freestanding Hf0.5Zr0.5O2 membrane with (210) faces and 7 cation layers, derived from the antipolar orthorhombic Pbca polymorph, indexed on a 10.0 × 5.2 × 5.1 Å cell, Hf and Zr in alternate planes, bare
functional: one-shot HSE06 on r²SCAN+rVV10 orbitals and geometries
remark: not checked against measurements
surface energy γ (mean of both faces): 1.65 J/m²
relative energy with the bulk monoclinic (P21/c) phase set to zero: 594.9 meV per cation
total energy of the corresponding bulk phase relative to the bulk m-phase (P21/c): 55.1 meV per cation

substrate-free HfO2 film 6 cation layers thick, cut parallel to the (001) plane of the tetragonal P42/nmc crystal, indexed on a 3.6 × 3.6 × 5.2 Å cell, with 2 NH3 taken up on each face per 25 Å² cell
functional: PBEsol on r²SCAN+rVV10 geometries
remark: not checked against measurements; it may have no barrier to the lower form; only metastable
surface energy γ (mean of both faces, relative to the crystal and free NH3 at 0 K): 0.45 J/m²
formation energy relative to monoclinic P21/c bulk and gas-phase NH3 at 0 K: 253.3 meV per cation
adsorption energy per NH3 relative to the bare film (negative if favorable): -0.790 eV

vacuum-separated ZrO2 (111) slab containing 3 cation planes and constructed from the non-centrosymmetric orthorhombic structure (space group Pca2_1), polar axis c, with 1 × (OH⁻ added on the positive face and H⁺ added on the negative face) per 46 Å² cell
functional: r²SCAN+rVV10
remark: not checked against measurements
surface energy γ (mean of both faces, relative to the crystal and free H2O at 0 K): 1.17 J/m²
formation energy relative to monoclinic P21/c bulk and gas-phase H2O at 0 K: 590.5 meV per cation
total energy of the corresponding bulk phase relative to the bulk m-phase (P21/c): 34.8 meV per cation
H2O adsorption energy per pair of charges placed on the faces, relative to the clean slab (negative if exothermic): -2.021 eV